Task: estimate the PBE result for a bismuth-on-magnesium substitution (Bi_Mg) in cubic ordered Mg₂Si₀.₂₅Ge₀.₇₅ in Pm3̄m (1 in 16) (remark: doubtful).
Answer: substitution energy 1.61 eV